First-principles data

With r²SCAN-L, we obtain for Se substituting for S in Rb2Zn3S4 (space group Ibam) (1 in 16) (remark: doubtful: it includes the strain energy of another functional's geometry) a ΔE_sub of 0.3 eV.
With GGA-PBEsol, we obtain for tetragonal Nb₅TaGe₄ (space group P4/m, tetragonal) (remark: doubtful: the average over energy may be far from the value at the Fermi level itself, and can even change the other way) a N(E) within ~0.4 eV of E_F of 0.570 states/eV per atom.